Calculations on ordered Cd₀.₇₅Hg₀.₂₅S₀.₅Te₀.₅ (Pm) with HSE yield a volume of 30.3 Å^3/atom.
With GGA-PBEsol, we obtain for ordered GaAs₀.₄Sb₀.₆ (I4̄m2) (+1.6% axial strain in the [110] direction) a volume of 26.3 Å^3/atom.